Calculations on WNb(100) in Cmmm, No. 65 (thickness t = 9.6 Å) with SevenNet-0 (machine-learned potential) yield a surface energy of 3.22 J/m2.